Within r²SCAN+rVV10, a B atom (in BF2; bonded to 2 F, and to Si of the surface) of reacted BF3 (split into BF2 (on Si) and F (on Si)) on bare Si(100), with buckled dimers (p(2×2)) (coverage 0.85 per nm²) (remark: other products may be lower) is found to have a bond length B-F of 1.32 Å, a bond length B-Si (to the surface) of 2.03 Å and a height above the adsorbate-free surface's top heavy atom of 1.6 Å.